First-principles data

CsCl-type ZnRh by PBEsol => bulk modulus K 201 GPa
chalcopyrite LiGaTe$_{2}$ [No. 122] by PET-OMat-S (machine-learned potential) => bulk modulus K 27 GPa
ZrGe$_{2}$Si$_{3}$N$_{8}$ [No. 5] by SevenNet-0 (machine-learned potential) => bulk modulus K 163 GPa
InS [No. 225] by PET-OMat-S (machine-learned potential) => bulk modulus K 53 GPa
SnTiWTe$_{6}$ [No. 8] by PET-OMat-S (machine-learned potential) => bulk modulus K 16 GPa
ZnGaAl [No. 99] by PET-MAD-S 1.6 (machine-learned potential) (remark: doubtful: it relaxed to a cell whose proportions differ from the given one's by over 8%) => bulk modulus K 67 GPa
WRu$_{3}$ [No. 221], on the lattice of NbRu3 by PBE => bulk modulus K 281 GPa
MgZnHgTe3 [Imm2] by PET-OMat-S (machine-learned potential) => bulk modulus K 36 GPa